Computed values

TiCuRhGa (space group F-43m, #216) / SOGGA / formation energy -0.54 eV per atom
BaAg2SiSe2S2 (space group Fmm2, #42) / r2SCAN+D3(BJ) / formation energy -1.02 eV per atom
Mo3Bi (space group Pm-3n, #223) / WC / formation energy 0.52 eV per atom
GaBr2I (space group P-1, #2) / LDA / formation energy -0.99 eV per atom
Pb2HgSnS4 (space group Pmm2, #25) / SevenNet-l3i5 (machine-learned potential) / formation energy -0.37 eV per atom
RbTlS (space group P3m1) / SCAN+rVV10 / formation energy -0.85 eV per atom
InAlTe3 (space group C2/m) / r2SCAN+D3(BJ) / formation energy -0.39 eV per atom
ordered SnS0.8Se0.2 (space group R-3m, #166) / LDA / formation energy -0.46 eV per atom
CaZnGa2 (space group R-3m) / LDA / formation energy -0.38 eV per atom
Ta3Ga2B2 (space group Immm, #71) / PET-OMAD-S (machine-learned potential) / formation energy -0.27 eV per atom
Sc2InN3 (space group P2/m, #10) / LDA / formation energy -1.50 eV per atom
In4AsPSb2 (space group I-4) / rSCAN (remark: doubtful: it includes the strain energy of another functional's geometry) / formation energy -0.29 eV per atom